At the TPSSh level, As1 Ga4 Sb3 (Amm2) (remark: doubtful: it includes the strain energy of another functional's geometry) shows an energy of mixing from GaAs and GaSb in the P42/mnm structure of 21.62 meV/atom.